| formula | symmetry | case | theory | ρ_res [micro-ohm cm] | residual resistivity per unit defect concentration [μΩ cm per % of sites] |
|---|---|---|---|---|---|
| TiSi₂ | Fddd | random distribution of Pd on the Ti sublattice, Ti-site fraction 36%, overall site fraction 11.9/100, no phonons, direction-averaged | r2SCAN + Kubo-Greenwood on PBEsol geometries | 208 | 17 |